(100)-oriented monoclinic YZr5N4 surface in C2/m, no. 12
functional: r²SCAN
E_ad of F using r²SCAN: -2.497 eV

(116)-oriented tetragonal ordered TiGa1.5Al0.5 surface in I-4m2, no. 119, slab: large
functional: r²SCAN
E_ad of F using r²SCAN: -1.774 eV

(110)-oriented tetragonal ordered Zr0.5Ti0.5Zn surface in P4/mmm, no. 123
functional: r²SCAN
E_ad of F using r²SCAN: -2.64 eV

orthorhombic ordered W0.8125Mo0.1875 in Amm2, no. 38
functional: r²SCAN
E_ad of F using r²SCAN: -1.329 eV